Simulation summary

Zr3C2 (P63/mmc) / PET-MAD-S 1.6 (machine-learned potential) (remark: without LO-TO splitting) / top zone-centre optical mode 583 1/cm